r2SCAN meta-GGA predicts that the magnesium–oxygen complex (Mg(Si)–O(i)) in β-trisilicon tetranitride (in the q = -2 charge state) has a Bader charge of N (mean over 2 atoms 3.4 Å from the defect's centre) of -2.31 e, a Bader charge of Si (one atom 3.6 Å from the defect's centre) of 3.08 e, a Bader charge of Si (one atom 3.8 Å from the defect's centre) of 3.08 e and a Bader charge of N (one atom 3.9 Å from the defect's centre) of -2.31 e.
r²SCAN on r²SCAN+rVV10 geometries gives an N atom (in C10H25HfN2O; bonded to 2 C and Hf; one of 2 alike) of the adsorbed product of the step O-Hf(NEtMe)3* + tBuOH → O-Hf(NEtMe)2(OtBu)* + HNEtMe (earlier: Hf(NEtMe)4 binds at O-H and loses NEtMe as HNEtMe) on α-cristobalite SiO2(101) with 4.9 single silanols per nm² (coverage 0.61 per nm²) (remark: the product may have lower forms) a Bader charge of N (ground state) of -1.30 e, a Bader charge of N (with the core hole, counting its charge) of -1.20 e, an adsorbate's gain of Bader electrons with the core hole (which overstates the charge transfer) of 0.11 and a range of the initial-state N 1s shifts over the like atoms (highest less lowest) of 0.24 eV.
r2SCAN meta-GGA gives the silicon–vacancy complex (Si(Al)–V(Al)) in aluminium nitride (AlN) (in the q = -2 charge state) a Bader charge of N (one atom 3.2 Å from the defect's centre) of -2.39 e, a Bader charge of Al (mean over 2 atoms 3.4 Å from the defect's centre) of 2.40 e, a Bader charge of N (one atom 3.5 Å from the defect's centre) of -2.32 e, a Bader charge of Al (one atom 4.0 Å from the defect's centre) of 2.39 e, a Bader charge of Al (mean over 3 atoms 4.1 Å from the defect's centre) of 2.40 e and a Bader charge of Al (one atom 4.6 Å from the defect's centre) of 2.40 e.